rock-salt PbSe (Fm-3m), temperature: 300 | GGA-PBEsol | κL along the c axis at 300 K from the phonon BTE with PBEsol 1.90 W/(m K) [experiment: thermal conductivity 0.017 W/(cm K) (298 K, lattice part)]
CuV2O6 (P-1) | r2SCAN+U with independent particles and r2SCAN+U's gap, where absorption reaches 1 per μm (remark: by direct transitions alone, 0.49 eV above the indirect gap) | optical absorption edge taken at α = 1 μm⁻¹ 2.45 eV
NaGeSbTe3 (P3m1) | r2SCAN+rVV10 | ΔHf -0.36 eV atom⁻¹
La3Ni2Ge2 (Pbcm) | GGA-PBEsol | total magnetic moment per atom 0.00 μB/atom
Zr2MnFe3 (R-3m) | r²SCAN | volume 15.1 A^3/atom
Fe5CoGa2 (P-4m2) | r²SCAN | volume 12.0 A^3/atom
Na6Tl3In (P21/m) | r²SCAN | bulk modulus K 17 GPa
Ca3Al2As4 (C2/c) | HSE06 | computed band gap 1.69 eV